First-principles data

In0.1875Al0.3125Ga0.5As0.75P0.25/In0.8125Ga0.1875As0.0625P0.9375 on Al0.75Ga0.25As(001) by HSE06 + SOC => ΔE_c (In₀.₈₁₂₅Ga₀.₁₈₇₅As₀.₀₆₂₅P₀.₉₃₇₅ relative to In₀.₁₈₇₅Al₀.₃₁₂₅Ga₀.₅As₀.₇₅P₀.₂₅) -0.384 eV, ΔE_v (In₀.₁₈₇₅Al₀.₃₁₂₅Ga₀.₅As₀.₇₅P₀.₂₅ relative to In₀.₈₁₂₅Ga₀.₁₈₇₅As₀.₀₆₂₅P₀.₉₃₇₅) 0.0872 eV, computed E_g(In₀.₁₈₇₅Al₀.₃₁₂₅Ga₀.₅As₀.₇₅P₀.₂₅) 1.79 eV, computed E_g(In₀.₈₁₂₅Ga₀.₁₈₇₅As₀.₀₆₂₅P₀.₉₃₇₅) 1.50 eV
InₓGa₁₋ₓSb (x = 0.4375)/InₓAl₁₋ₓSb (x = 0.125) heterojunction on a (001) In₀.₂₅Al₀.₇₅Sb substrate by HSE06 + SOC => ΔE_c (In₀.₁₂₅Al₀.₈₇₅Sb relative to In₀.₄₃₇₅Ga₀.₅₆₂₅Sb) 0.756 eV, ΔE_v (In₀.₄₃₇₅Ga₀.₅₆₂₅Sb relative to In₀.₁₂₅Al₀.₈₇₅Sb) 0.395 eV, computed E_g(In₀.₄₃₇₅Ga₀.₅₆₂₅Sb) 0.256 eV, computed E_g(In₀.₁₂₅Al₀.₈₇₅Sb) 1.41 eV
Fm-3m Al(100) on Fm-3m BaSe(100), fit 2 by r2SCAN+rVV10 => shortest interatomic distance across the interface 2.89 Å, potential step due to the interface dipole 1.63 eV
R-3m Ba2NF(10-11) on I4/mmm Bi2O2Se(101) by r2SCAN+rVV10 => ideal work of separation (W_sep) 1.52 J m-2, shortest interatomic distance across the interface 2.22 Å, potential step due to the interface dipole -2.67 eV
YOI on BiITe by HSE06 with r2SCAN's spin-orbit shift => computed E_g(BiITe) 1.17 eV, computed E_g(YOI) 4.44 eV
Pca21 Bi2MoO6(120) on C2/c Ta2O5(100) by r2SCAN+rVV10 => ideal work of separation (W_sep) 0.969 J m-2, shortest interatomic distance across the interface 2.01 Å, potential step due to the interface dipole -0.821 eV
cubic GaAs (110)/cubic AlP (110) interface by r2SCAN+rVV10 with HSE06 band edges => ΔE_v (GaAs relative to AlP) 1.20 eV, ΔE_c (GaAs relative to AlP) 0.244 eV
cubic NaCl (110)/orthorhombic Sb₂Se₃ (101) interface, lattice match 3 by r2SCAN+rVV10 with HSE06 band edges => ΔE_v (NaCl relative to Sb₂Se₃) -1.89 eV, ΔE_c (NaCl relative to Sb₂Se₃) 3.46 eV